Calculated properties

* BaLa2O4 (Fd-3m): DFT-r2SCAN rigidity modulus 28 GPa, tensile modulus 76 GPa
* K4P3 (Cmcm): DFT-r2SCAN rigidity modulus 12 GPa, tensile modulus 31 GPa
* BaBi2S4 (P-6): r²SCAN+rVV10 rigidity modulus 27 GPa, tensile modulus 69 GPa
* CdAs2O6 (cadmium metaarsenate) (P-31m): DFT-r2SCAN rigidity modulus 70 GPa, tensile modulus 181 GPa